Simulation summary

Y6Ni2Au [Immm] by DFT (r2SCAN) -> Y 4d projected DOS at the Fermi level (states/eV per Y atom) 1.04, Ni 3d projected DOS at the Fermi level (states/eV per Ni atom) 0.33, Au 5d projected DOS at the Fermi level (states/eV per Au atom) 0.12
Zr2AuAl2 [P4/mbm] by DFT (r2SCAN) -> Zr 4d projected DOS at the Fermi level (states/eV per Zr atom) 0.47, Au 5d projected DOS at the Fermi level (states/eV per Au atom) 0.060, Al 3p projected DOS at the Fermi level (states/eV per Al atom) 0.12
Mg2ZrIr2 [Cmmm] by DFT (r2SCAN) -> Zr 4d projected DOS at the Fermi level (states/eV per Zr atom) 0.36, Ir 5d projected DOS at the Fermi level (states/eV per Ir atom) 0.26
Mg2VCo5B2 [P4/mbm] by DFT (r2SCAN) -> V 3d projected DOS at the Fermi level (states/eV per V atom) 0.22, Co 3d projected DOS at the Fermi level (states/eV per Co atom) 0.32, B 2p projected DOS at the Fermi level (states/eV per B atom) 0.14
Ca2MgGa6 [P-3m1] by DFT (r2SCAN) -> Ca 3d projected DOS at the Fermi level (states/eV per Ca atom) 0.32, Ga 4s projected DOS at the Fermi level (states/eV per Ga atom) 0.047, Ga 4p projected DOS at the Fermi level (states/eV per Ga atom) 0.30
SrCaNi4Si2 [P-6m2] by DFT (r2SCAN) -> Sr 4d projected DOS at the Fermi level (states/eV per Sr atom) 0.36, Ca 3d projected DOS at the Fermi level (states/eV per Ca atom) 0.26, Ni 3d projected DOS at the Fermi level (states/eV per Ni atom) 0.54, Si 3p projected DOS at the Fermi level (states/eV per Si atom) 0.43
CaRu2GeP [I4mm] by DFT (r2SCAN) -> Ca 3d projected DOS at the Fermi level (states/eV per Ca atom) 0.35, Ru 4d projected DOS at the Fermi level (states/eV per Ru atom) 0.73, Ge 4s projected DOS at the Fermi level (states/eV per Ge atom) 0.072, Ge 4p projected DOS at the Fermi level (states/eV per Ge atom) 0.22, P 3p projected DOS at the Fermi level (states/eV per P atom) 0.20
SrMnSbO6 [P312] by r2SCAN+U -> Sr 4d projected DOS at the Fermi level (states/eV per Sr atom) 0.034, Mn 3d projected DOS at the Fermi level (states/eV per Mn atom) 0.61, Sb 5s projected DOS at the Fermi level (states/eV per Sb atom) 0.00, Sb 5p projected DOS at the Fermi level (states/eV per Sb atom) 0.014, O 2p projected DOS at the Fermi level (states/eV per O atom) 0.64
Ba6AgAu2N [R3] by DFT (r2SCAN) -> Ba 5d projected DOS at the Fermi level (states/eV per Ba atom) 0.79, Ag 4d projected DOS at the Fermi level (states/eV per Ag atom) 0.014, Au 5d projected DOS at the Fermi level (states/eV per Au atom) 0.029, N 2p projected DOS at the Fermi level (states/eV per N atom) 0.21
RaAs3 [C2/m] by r2SCAN+rVV10 -> Ra 6d projected DOS at the Fermi level (states/eV per Ra atom) 0.025, As 4s projected DOS at the Fermi level (states/eV per As atom) 0.005, As 4p projected DOS at the Fermi level (states/eV per As atom) 0.035
Cu6SnGe [P-6m2] by DFT (r2SCAN) -> Cu 3d projected DOS at the Fermi level (states/eV per Cu atom) 0.089, Sn 5s projected DOS at the Fermi level (states/eV per Sn atom) 0.050, Sn 5p projected DOS at the Fermi level (states/eV per Sn atom) 0.43, Ge 4s projected DOS at the Fermi level (states/eV per Ge atom) 0.060, Ge 4p projected DOS at the Fermi level (states/eV per Ge atom) 0.42
MgAgGa2 [C2/c] by DFT (r2SCAN) -> Ag 4d projected DOS at the Fermi level (states/eV per Ag atom) 0.044, Ga 4s projected DOS at the Fermi level (states/eV per Ga atom) 0.099, Ga 4p projected DOS at the Fermi level (states/eV per Ga atom) 0.33